{"formula": "cleavage of NH2* into NH* and H* on Mo(110) with 12.5 NH per nm² preadsorbed", "case": "A = 1.12 nm²", "xc": "optB88-vdW//rev-vdW-DF2", "remark": "the same calculation in rev-vdW-DF2 missed its lab check on clean surfaces' barriers; the barrier may be too high, as the path starts above the reactants' lowest state", "forward activation barrier from the adsorbed reactant [eV]": 1.13, "change in transition-state energy from the clean surface, with both energies relative to the gas [eV]": 1.18}
{"formula": "CHC* → C2* + H* on Ru(0001) precovered with 3.9 CN/nm²", "case": "A = 1.02 nm²", "xc": "r²SCAN+rVV10//rev-vdW-DF2", "remark": "the same calculation in rev-vdW-DF2 missed its lab check on clean surfaces' barriers", "forward activation barrier from the adsorbed reactant [eV]": 1.45, "activation barrier for the back reaction starting from separately adsorbed products [eV]": 0.75, "change in transition-state energy from the clean surface, with both energies relative to the gas [eV]": 0.77}